Compound & Space group & Functional & Remark & Result \\
\hline
FrCa2Ta3O10 (francium calcium tantalum oxide) & P4/mmm & r2SCAN & - & E_above_hull 31 meV/atom; density 7.06 g/cm3; SOC-corrected formation energy -3.136 eV/atom \\
YPtBi & F-43m & r2SCAN+rVV10 & - & stiffness coefficient c11 165 GPa; stiffness coefficient c12 69.6 GPa; stiffness coefficient c44 48.2 GPa \\
Rb5TlF6 (rubidium thallium fluoride) & C2/m & r2SCAN & - & Rb 4p electron count per atom (filled states) 6.0; band center ε_4p − E_VBM of occupied Rb states -8.51 eV; Tl 6s electron count per atom (filled states) 1.8; band center ε_6s − E_VBM of occupied Tl states -2.47 eV; Tl 6p electron count per atom (filled states) 0.5; band center ε_6p − E_VBM of occupied Tl states -2.20 eV \\
intermetallic Hf2IrZn & P21/m & r2SCAN & - & real part of the dielectric function at 633 nm 2.9; absorptive part ε_2 of the complex permittivity for 633 nm light 20 \\
intermetallic Nb4MoIr5 & P4/mmm & r2SCAN & - & heat of formation -0.5 eV/atom \\
C10H8CuN2O6V2 & P-1 & r2SCAN+rVV10 & - & EFG V_zz (Cu) 13.8 ×10²¹ V/m²; EFG asymmetry (Cu) 0.79; magnitude of e²qQ/h at the Cu site 73.3 MHz; highest ν_NQR(Cu) 40.2 MHz \\
SmRu2Si2 (samarium ruthenium silicide) & I4/mmm & r2SCAN & 4f levels left out & calculated bandgap energy 0.0 eV \\
K2SrI2Cl2 & I4/mmm & r2SCAN+rVV10 & - & calculated bandgap energy 4.3 eV \\
AlRuO4 (aluminum ruthenium oxide) & P21/c & r2SCAN shifted to the HSE06 gap & - & RI (long-wavelength limit) 2.87; high-frequency dielectric constant ε_∞ 8.25; real refractive index (589 nm) 4.30; zero-frequency electronic birefringence Δn(0) 0.231; 589 nm birefringence 1.402; absorption threshold for vertical transitions at α = 1 μm⁻¹ 1.89 eV \\
intermetallic Ti3MnRu2 & P4/mmm & r2SCAN & - & DOS at the Fermi level 0.31 per eV per atom \\
ThOsSi3 (thorium osmium silicide) & I4mm & r2SCAN & - & ratio of absorption cross-section to particle volume for a small sphere suspended in water at wavelengths of 400 to 700 nm 10 μm²/μm³; ratio of absorption cross-section to particle volume for a small sphere suspended in water at wavelengths of 700 to 1350 nm 4.0 μm²/μm³ \\
AgMg2InS4 (silver magnesium indium sulfide) & I-42m & r2SCAN with spin–orbit coupling & - & spin-orbit-induced spin splitting in the valence band 0.00 meV; conduction band spin-splitting energy 0.00 meV \\
BaAl2Te4 (barium aluminum telluride) & Cccm & r2SCAN+rVV10 & - & shear modulus of elasticity 16.0 GPa; Young modulus 39.8 GPa; Poisson's ratio 0.25; density 4.72 g/cm3; B 25.6 GPa; elastic anisotropy index Aᵁ 0.31 \\
Mn2ZrSnO6 (manganese zirconium tin oxide) & R3 & r2SCAN+U & - & average Bader volume of Mn 10.5 Å^3; average Bader volume of Zr 10.1 Å^3; average Bader volume of Sn 9.9 Å^3; average Bader volume of O 13.2 Å^3 \\
intermetallic Eu5Pd2 & C2/c & r2SCAN & - & average net Bader charge per Eu atom 0.81 e; average net Bader charge per Pd atom -2.02 e \\
Ca2CuAl4Ge2 (calcium copper aluminum germanide) & I4/mmm & r2SCAN & metallic, and in good metals electrons carry most of the heat & K/μ 1.56; longitudinal wave velocity 5.81 km/s; shear sound velocity 3.41 km/s; Debye sound velocity v_D 3.78 km/s; Debye temperature θ_D 419 K; amorphous limit of the lattice thermal conductivity 0.97 W m-1 K-1 \\
intermetallic Y2PtAg & Fm-3m & r2SCAN & - & colour parameter L* 65; CIE a* 15; b* value 12; CIELAB chroma 20 \\
CaSb3 (calcium antimonide) & P-1 & r2SCAN+rVV10 & - & colour parameter L* 79; CIE a* 0.00; b* value -2; CIELAB chroma 2 \\
Rb2BeSiO4 & Fddd & r2SCAN with spin–orbit coupling & - & spin-orbit-induced spin splitting in the valence band 0.00 meV; coefficient α of the SOC-induced valence-band spin splitting 0.00 eV Å; conduction band spin-splitting energy 0.00 meV; conduction-band spin-splitting coefficient α 0.00 eV Å \\
NaEuCoH6 (sodium europium cobalt hydride) & F-43m & r2SCAN & - & imaginary part of the interband dielectric function at 3 eV 0.79; imaginary part of the interband dielectric function at 5 eV 2.7 \\
intermetallic CaAg4Zn2Al & R-3m & r2SCAN & - & average net Bader charge per Ca atom 1.41 e; average net Bader charge per Ag atom -0.72 e; average net Bader charge per Zn atom 0.09 e; average net Bader charge per Al atom 1.28 e \\
Ba3SiO3(PO4)(OH) & C2 & HSE06 & - & calculated minimum direct band gap 6.85 eV; calculated band gap with SOC 6.86 eV \\
BaZnTi2O6 (barium zinc titanium oxide) & C2/c & r2SCAN & - & O 2p electron count per atom (filled states) 5.1; band center ε_2p − E_VBM of occupied O states -2.05 eV \\
NbPd2Au & Pmmn & r2SCAN & - & Nb 4d PDOS at E_F (states/eV/Nb atom) 1.43; Pd 4d PDOS at E_F (states/eV/Pd atom) 0.27; Au 5d PDOS at E_F (states/eV/Au atom) 0.11 \\